vacuum-separated Hf0.5Zr0.5O2 (111) slab containing 5 cation planes and constructed from the non-centrosymmetric orthorhombic structure (space group Pca2_1), clean slab, biaxial strain of +3%, polar axis along c, alternating Hf/Zr layers; r2SCAN+rVV10 (remark: not checked against measurements); average bond length of 2-fold coordinated O at the positive polar surface: 2.02 angstrom; mean net Bader charge of O coordinated to 2 metal atoms at the positive polar face: -1.28 e; average bond length of 3-fold coordinated O at the positive polar surface: 2.15 angstrom; mean net Bader charge of O coordinated to 3 metal atoms at the positive polar face: -1.33 e; average bond length of 4-fold coordinated O at the positive polar surface: 2.21 angstrom; mean net Bader charge of O coordinated to 4 metal atoms at the positive polar face: -1.35 e